First-principles data

With r²SCAN, we obtain for a Zn atom (bonded to 4 O at 1.91 to 2.16 Å) in amorphous multicomponent oxide with In, Ga and Zn cations in a mole ratio of 2:1:3 (pristine, quenched model 5) (remark: such values missed their lab check; a learned potential made the glass) a ⁶⁷Zn quadrupolar coupling constant C_Q of 33.2 MHz and an EFG asymmetry parameter η of 0.70.
Calculations on subsurface interstitial H under the ferromagnetic Ni(111) surface (the most weakly bound atom of an adsorbed layer of 10.5 H atoms/nm² (5 per cell), with the others left on the surface, most stable site 2.15 to 4.3 Å deep) with RPBE on rescaled rev-vdW-DF2 geometries (remark: the same calculation in rev-vdW-DF2 missed its lab check on pure metals) yield an E − E(H on surface) of 0.60 eV.
With HSE, we obtain for a vacancy on the cadmium sublattice in zinc-blende cadmium telluride (spin-polarized, total moment 1 μB at charge state -1 and 0 μB at charge state -2) (remark: one charge is never the lowest (negative U); such energies were too low in their lab check) a classical (Franck-Condon) emission energy for radiative electron capture at charge -1 of 0.81 eV and a vertical valence-band-to-defect transition energy, initial charge -1 of 0.70 eV.
With ωB97M-V//ωB97X-D3(BJ), we obtain for the vapor-phase conversion of TaF5 to Ta(CH3C(O)O)F4 by protonolysis with CH3C(O)OH (byproduct HF) an Eckart tunneling correction factor for the highest transition state at 100 °C of 1, an Eckart tunneling correction factor for the highest transition state at 200 °C of 1, an Eckart tunneling correction factor for the highest transition state at 300 °C of 1 and an Eckart tunneling correction factor for the highest transition state at 400 °C of 1.
With PBEsol (partly with r2SCAN force constants) + T-matrix and Boltzmann transport, we obtain for Cl on O's site in rutile SnO2 (P42/mnm) (charge +1, no free-carrier scattering, 1e20 defects/cm³, 300 K, relaxation-time approximation) (remark: the same calculation in r2SCAN missed its lab check on dopants that give free carriers; the defect's scattering is probably a little low) a phonon frequency at 50% cumulative lattice thermal conductivity of 2.8 THz and a MFP below which phonons contribute 50% of the lattice thermal conductivity of 56 nm.
With HSE06 on r2SCAN+rVV10 geometries, we obtain for an α-In2Se3-type Al2Te3 monolayer (homogeneous polarization reversal with the lattice held fixed) (remark: not checked against measurements; may be much lower on another path; not at this method's own saddle) an Eb for polarization switching of 147.05 meV per 5-atom cell.
Calculations on the breaking of the Si-O bond by H2O attack on Si(CH3)(OH)2-OH (a molecular model of low-k organosilicate) in aqueous media (associative route in pure H₂O, 3 explicit waters in addition to the reactants) with ωB97M-V/SMD//B3LYP-D4 (remark: this method missed its lab check; the change with temperature is unreliable) yield a ΔG‡ at 80 °C (maximum rise in G from the reactants or any prior minimum) of 126.0 kJ mol⁻¹, a base-10 logarithm of the per-bond Eyring rate (s⁻¹) in neat water at 80 °C of -5.8, a ΔG‡ at 160 °C (maximum rise in G from the reactants or any prior minimum) of 141.3 kJ mol⁻¹ and a base-10 logarithm of the per-bond Eyring rate (s⁻¹) in neat water at 160 °C of -4.1.
Calculations on indium at a substitutional site complexed with gold at a substitutional site in c-silicon (charge 0, spin 1, about C3v symmetry, nucleus: Si with 4 Si at 2.35 to 2.36 Å, 5.72 Å from the atom with the most spin, mean of 3 alike) with DD-PBE0 on HSE06 geometries (remark: the ground state is unsure) yield a Voronoi spin population of the atom of 0.021 electrons.
With DD-PBE0 on HSE06 geometries, we obtain for Mn on Ga's site next to a vacancy of Ga in wurtzite GaN (P63mc) (charge +1, spin 2, about C1 symmetry, nucleus: Ga with 4 N at 1.93 to 1.96 Å, 6.11 Å from the atom with the most spin) (remark: a state with opposed spins is lower; the ground state is unsure) a CQ(⁶⁹Ga) of 10.7 MHz and a Voronoi spin population of the atom of -0.004 electrons.
With r2SCAN on HSE06 geometries, we obtain for Ag on C's site in C (Fd-3m) (charge -2, spin 1/2, about Cs symmetry, nucleus: C with 4 C at 1.52 to 1.55 Å, 2.31 Å from the atom with the most spin) (remark: in a test radical the isotropic part was over 25% off the all-electron value) an isotropic HFCC for ¹³C of 32.7 MHz and a b(¹³C) (where A∥ = a + 2b) of 3.12 MHz.
With RPBE//r2SCAN+rVV10, we obtain for the reaction 1/2 O2(g) → O(surface) on O-adsorbed Ir(100) (θ = 27.2 O/nm², initially adsorbate-free surface) (simulation cell with a 1.18 nm² cross-section parallel to the surface) (remark: r2SCAN+rVV10 missed its lab check; a rebuilt layer, which a real surface needn't reach) a mean energy of reaction for building up this coverage from zero of -0.86 eV and an average reaction energy from 20.4 per nm² to this coverage of -0.86 eV.
With optB88-vdW//rev-vdW-DF2, we obtain for CCCHCHO adsorbed on Rh(100) (remark: the same calculation in rev-vdW-DF2 missed its lab check) an E_form (ref. CH4(g), H2O(g), H2(g)) of 4.33 eV.
With r2SCAN+rVV10, we obtain for the short-circuited Pt/BaTiO3/Pt heterostructure (tetragonal P4mm film, all layers (001)-oriented) (abrupt interfaces, fcc Pt metal strained to match a single-domain, BaO-terminated film of 17 cation planes, biaxial film strain -3%) (remark: not checked against measurements) an out-of-plane electric field Ez inside the film (negative if antiparallel to P) of 0.9 MV/cm.
With r2SCAN+rVV10, we obtain for a single Co adatom on Co(0001) with 1/4 ML of adsorbed O (remark: not checked against measurements; the added element's arrangement is assumed) a lowest-barrier direction's hop activation energy of 0.688 eV.
Calculations on the gas-phase reaction GaClF2 + HCl → GaCl2F + HF with r2SCAN-D4//ωB97X-D3(BJ) (remark: the same calculation in ωB97M-V missed its lab check on activation energies; the saddle lies below the separated products) yield a singlet TS enthalpy relative to isolated reactants (T = 298 K) of -45.7 kJ mol⁻¹.
With HSE06 + a hydrogenic model with r2SCAN's band mass, we obtain for magnesium-site scandium in cubic ordered Mg0.25Zn0.75Se (P-43m) (ordered alloy) (remark: less sure for a partly filled d or f shell; the host's gap may be too narrow; this method missed its lab check) a (+/0) donor level above the valence band of 2.61 eV and a (+/0) donor level below the conduction band of 0.03 eV.
Calculations on zirconium-site scandium complexed with oxygen-site nitrogen in monoclinic zirconia (q = +1, 3-coordinate O site, point group C1) with r²SCAN yield a bond length r(N–O) in the defect centre of 1.393 Å and a total spin magnetic moment of 1 μB.
Calculations on an ordered monolayer of the phosphonic acid C8H19O3P (R-PO(OH)2 → RPO3H* + ½ H2, R = octyl) on bare Al(111) surface (4.84 molecules/nm², 1 per cell) with rev-vdW-DF2 (remark: this kind of calculation missed its lab check; such tilts were far too large) yield a chain tilt angle from the surface normal of 36 °.
Calculations on Gd-doped tetragonal (P42/nmc) Hf0.75Zr0.25O2 with Gd on 12.5% of cation sites and compensating vacancies on 3.12% of O sites (unstressed, disorder represented by a single Hf21Zr7Gd4O62 quasirandom cell) with r²SCAN (remark: not checked against measurements; the tetragonal cell has distorted in this method; nearer to cubic than to tetragonal; 4f levels left out) yield a calculated VBM–CBM gap (counting any defect levels) of 4.5 eV.
With spin-polarized r2SCAN+rVV10 on geometries relaxed without spin, we obtain for an MFM capacitor at V = 0 (film: Pca21 Hf0.5Zr0.5O2 (001), both electrodes: HfN (111) with Hf termination) (8 cation monolayers, chemically ordered, rocksalt HfN epitaxially strained to the ferroelectric, atomically sharp interfaces, monodomain, P referenced to the Fm-3m fluorite phase) (remark: the same calculation in r2SCAN+rVV10 missed its lab check; the electrode is strained by up to 5.3%; includes any change in the interface's bonding) a ferroelectric modulation of the electron barrier height (polarisation away from minus towards the electrode) of 0.52 eV.
Calculations on the first intermediate in the aqueous cleavage of the Si-Si bond of SiH(OH)2-SiH3 (a cluster model of silicon) by water (helped by NH3) (3 further explicit waters, etchant at 1 mol/L, associative path; at this point: adduct) with ωB97M-V/SMD//B3LYP-D4 yield a Si(central)–Si(leaving) Wiberg index of 0.90, a net atomic charge of the silicon centre from intrinsic atomic orbitals of 1.24 e and an intrinsic atomic orbital (IAO) charge of the departing silicon of 0.28 e.
With r²SCAN, we obtain for a Ga atom (bonded to 4 O at 1.82 to 1.88 Å) (the lower in coupling of 2 such) in amorphous In-Ga-Zn oxide (In:Ga:Zn = 1:4:1) (defect-free, quenched sample 5) (remark: such values missed their lab check; a learned potential made the glass) a C_Q (e²qQ/h) of ⁷¹Ga of -8.6 MHz and an EFG asymmetry parameter η of 0.51.
With ωB97M-V/SMD//B3LYP-D4, we obtain for the second transition state in the aqueous oxidation of the Ge-Si bond of Ge(OH)F2-SiH3 (a cluster model of SiGe) by peracetic acid (3 further explicit waters, etchant at 1 mol/L, multistep oxidation; at this point: 2 H transfers) a net atomic charge of the germanium centre from intrinsic atomic orbitals of 0.92 e and an intrinsic atomic orbital (IAO) charge of the departing silicon of 1.01 e.
Calculations on the reaction Pt(CH3)2(CO)2* → Pt(CH2)(CH3)(CO)2* + H* on Si-terminated PtSi(011) (axes b < a < c) precovered with 3.8 CH3 per nm² (1.58 nm² cell) with harmonic transition-state theory on r2SCAN+rVV10//rev-vdW-DF2 (remark: the same calculation in rev-vdW-DF2 missed its lab check on clean surfaces' barriers; may be too fast, as any rise to the separated fragments isn't counted) yield a log10(kf/s⁻¹) at 200 °C of 0.0, a log10(kf/s⁻¹) at 300 °C of 2.2, a log10(kf/s⁻¹) at 400 °C of 3.8 and a log10 γ (reaction probability per gas-phase collision with the surface, no blocking by the layer, 300 °C) of -3.0.